Computed values

Ge$_{5}$C [P2$_{1}$, monoclinic], ε_[010] = +3%, uniaxial by r²SCAN (remark: without LO-TO splitting) -> highest phonon wavenumber at q = 0 (without LO–TO splitting) 551 cm-1
HgIn$_{4}$As$_{4}$Te [R3m, rhombohedral] by PBEsol (remark: without LO-TO splitting) -> highest phonon wavenumber at q = 0 (without LO–TO splitting) 214 cm-1
BaSrCu$_{3}$O$_{5}$ [Amm2, orthorhombic] by r²SCAN (remark: without LO-TO splitting) -> highest phonon wavenumber at q = 0 (without LO–TO splitting) 602 cm-1
Mn$_{2}$AuGe [P4/mmm, tetragonal] by PET-OMat-S (machine-learned potential) (remark: without LO-TO splitting) -> highest phonon wavenumber at q = 0 (without LO–TO splitting) 220 cm-1
Hf$_{3}$MoRu$_{2}$ [P4/mmm, tetragonal] by PET-OMAD-S (machine-learned potential) (remark: without LO-TO splitting) -> highest phonon wavenumber at q = 0 (without LO–TO splitting) 220 cm-1
monoclinic Cu$_{2}$GeS$_{3}$, ε_[001] = +1.6%, uniaxial by PBEsol (remark: without LO-TO splitting) -> highest phonon wavenumber at q = 0 (without LO–TO splitting) 386 cm-1
ZnAlAsSe [R3m, rhombohedral] by PET-OMat-S (machine-learned potential) (remark: without LO-TO splitting) -> highest phonon wavenumber at q = 0 (without LO–TO splitting) 353 cm-1
Sc$_{4}$As$_{3}$S [Cmmm, orthorhombic], (001) in-plane biaxial strain of -1% by PET-MAD-S 1.6 (machine-learned potential) (remark: without LO-TO splitting) -> highest phonon wavenumber at q = 0 (without LO–TO splitting) 266 cm-1
BaSrMgAs$_{2}$ [Cmc2$_{1}$, orthorhombic] by MACE-MPA-0 (machine-learned potential) (remark: without LO-TO splitting) -> highest phonon wavenumber at q = 0 (without LO–TO splitting) 240 cm-1
K$_{2}$NaNbO$_{8}$ [I$\bar{4}$2m, tetragonal] by r²SCAN (remark: without LO-TO splitting) -> highest phonon wavenumber at q = 0 (without LO–TO splitting) 900 cm-1
Ag$_{2}$ScInS$_{4}$ [I$\bar{4}$, tetragonal] by r²SCAN (remark: without LO-TO splitting) -> highest phonon wavenumber at q = 0 (without LO–TO splitting) 349 cm-1
VRuP [F$\bar{4}$3m, cubic] by PET-MAD-S 1.6 (machine-learned potential) (remark: without LO-TO splitting) -> highest phonon wavenumber at q = 0 (without LO–TO splitting) 317 cm-1
Hf4RhZn [P4/mmm] by HSE06 (remark: without LO-TO splitting) -> highest phonon wavenumber at q = 0 (without LO–TO splitting) 176 cm-1
Fe$_{5}$Ga [C2/m, monoclinic] by PET-OMat-S (machine-learned potential) (remark: without LO-TO splitting) -> highest phonon wavenumber at q = 0 (without LO–TO splitting) 309 cm-1
Pt2Al3 [I4/mmm] by PET-OMat-S (machine-learned potential) (remark: without LO-TO splitting) -> highest phonon wavenumber at q = 0 (without LO–TO splitting) 395 cm-1
Sc$_{3}$As$_{2}$ [R$\bar{3}$m, rhombohedral] by PBEsol (remark: without LO-TO splitting) -> highest phonon wavenumber at q = 0 (without LO–TO splitting) 344 cm-1